Formula; Symmetry; System; Functional; Remark; Result
HgZn4As3; R-3m; on the lattice of NaZn4As3; SCAN+rVV10; -; DOS within ~0.2 eV of E_F 0.259 states/eV per atom
MnS5F; C2; -; rev-vdW-DF2; -; "DOS within ~0.2 eV of E_F 0.299 states/eV per atom; spin polarization near E_F 17.65 %; maximum local spin moment 3.545 μB"
La2Ni4AlSi3; P-4m2, tetragonal; -; r2SCAN; -; DOS within ~0.2 eV of E_F 0.647 states/eV per atom
BaAsF; Cmcm; -; TPSS; doubtful: the k-mesh, or the interpolation on it, may be too coarse; DOS within ~0.2 eV of E_F 0.173 states/eV per atom